DFT results

BaCe(PO4)2 (C2/m, #12)
functional: r2SCAN
bulk modulus: 42 GPa

Li2MnGeO4 (Pmn21, #31)
functional: r²SCAN+U
bulk modulus: 88 GPa

NaNi4As3 (P4/mmm, #123)
functional: r2SCAN
bulk modulus: 105 GPa

ordered Mg0.75Zn0.25S (P-43m, #215)
functional: r²SCAN+rVV10
bulk modulus: 65 GPa

Tb5Ru2Te2 (Cmce)
functional: r2SCAN
bulk modulus: 68 GPa

Hf2NbMn3 (P63/mmc, #194)
functional: r2SCAN
bulk modulus: 105 GPa

K3Nd(PO4)2 (P21/m)
functional: r²SCAN+rVV10
bulk modulus: 63 GPa

MnFe5Ge3 (P-31m, #162)
functional: r2SCAN
bulk modulus: 122 GPa

CsTeF5 (Pnma)
functional: r²SCAN+rVV10
bulk modulus: 18 GPa

BaPd3Au2 (P6/mmm, #191)
functional: r2SCAN
bulk modulus: 105 GPa

SrNi2Si (Pmmn, #59)
functional: r²SCAN+rVV10
bulk modulus: 81 GPa

Mg3WO6 (P21/c)
functional: r2SCAN
bulk modulus: 158 GPa

Sr3Co(CN)3 (P63/m, #176)
functional: r2SCAN
bulk modulus: 66 GPa

AcAl3 (P63/mmc, #194)
functional: r2SCAN
bulk modulus: 62 GPa

CuInP2Se6 (R-3)
functional: r²SCAN+rVV10
bulk modulus: 30 GPa

GaSn2Sb (I-42d, #122)
functional: r²SCAN+rVV10
bulk modulus: 47 GPa

α-ThSi2-type LaSi2
functional: r2SCAN
bulk modulus: 82 GPa

Ba4Au3Ga (Pmm2, #25)
functional: r²SCAN+rVV10
bulk modulus: 33 GPa

Ti4NiBi2 (I4/mcm, #140)
functional: r2SCAN
bulk modulus: 89 GPa

isoferroplatinum (FePt3)
functional: r2SCAN
bulk modulus: 250 GPa

Mo3Si (P42/nbc, #133)
functional: r2SCAN
bulk modulus: 257 GPa

Sc3TaZn3 (R3m)
functional: r2SCAN
bulk modulus: 92 GPa

CdZnGe2As4 (I-4, #82)
functional: r²SCAN+rVV10
bulk modulus: 68 GPa

ZnIn2Te4 (I-4)
functional: r²SCAN+rVV10
bulk modulus: 32 GPa